Calculated properties

Q: What does PBE0-D3(BJ) give for the gas-phase reaction Pd(nacnac)2 → Pd(nacnac) + nacnac (nacnac: N,N'-dimethyl-2,4-pentanediiminato)?
A: The initial-state Pd-N bond length for the ligand that is lost is 2.040 Å, the Wiberg-Mayer bond order to the leaving group (total) is 0.86, the Σq_Bader over the atoms of the leaving ligand, reactant state is -0.40 e and the D<sub>e</sub> to unrelaxed fragments is 377 kJ mol⁻¹.